Calculated properties

crystal	space group	case	functional	result
Hf₂Ta₅C₇ (hafnium tantalum carbide)	No. 139	+1% uniaxial strain along [110]	SevenNet-0 (machine-learned potential)	strain-induced change in total energy 1.856 meV/atom; stress along the uniaxial loading direction (positive for tension) 5.114 GPa
HfTi3Si4	Pmn21	-0.5% biaxial strain in the (001) plane	PW91	strain-induced change in total energy 0.791 meV/atom; average in-plane normal stress (+ tensile, − compressive) -1.577 GPa
Mo-Pt compound MoPt	No. 187	-3% biaxial strain in the (0001) plane	MEAM (force field)	strain-induced change in total energy 51.20 meV/atom; average in-plane normal stress (+ tensile, − compressive) -17.49 GPa
Y3ScIn2N6	Pmmm	+1% biaxial strain in the (001) plane	PET-OMAD-S (machine-learned potential)	strain-induced change in total energy 2.893 meV/atom; average in-plane normal stress (+ tensile, − compressive) 3.464 GPa
SiMo4Ge7	Pm	+0.5% biaxial strain in the (001) plane	PET-OMAD-S (machine-learned potential)	strain-induced change in total energy 0.821 meV/atom; average in-plane normal stress (+ tensile, − compressive) 1.711 GPa
Pb₅SnS₄Se₂	No. 12	+3% uniaxial strain along [010], other dimensions held	PET-OMAD-S (machine-learned potential)	strain-induced change in total energy 6.002 meV/atom; stress along the uniaxial loading direction (positive for tension) 2.352 GPa
SnGe₃ (tin germanide)	No. 160	+2% uniaxial strain along [0001]	GFN1-xTB (tight binding)	strain-induced change in total energy 2.836 meV/atom; stress along the uniaxial loading direction (positive for tension) 1.619 GPa
sodium niobium oxide (NaNbO₃)	No. 38	-3% uniaxial strain along [010], other dimensions held	DFT-PBE	strain-induced change in total energy 8.934 meV/atom; stress along the uniaxial loading direction (positive for tension) -7.822 GPa